DFT results

DFT-PBEsol run on ordered Cs₀.₆Li₀.₄Cl in Imm2, #44, with the lattice vectors of Cs₃Li₂Br₅ finished: one-third of the trace of the high-frequency dielectric tensor = 2.607, directionally averaged long-wavelength refractive index = 1.615
DFT-PBEsol run on RbCs2TeF in P4/mmm finished: Debye temperature (elastic) = 154.6 K
DFT-r2SCAN run on AgPd₂Sc in P4/mmm, #123 finished: lowest zone-centre optic mode frequency (negative when imaginary) = 124.8 cm^-1
GLLB-SC run on zinc-blende AlP in F-43m, -3% biaxial strain in the (111) plane finished: calculated Eg = 2.35 eV [experimental value: unstrained AlP (zinc blende, F-43m): band gap 2.43 eV (298 K)]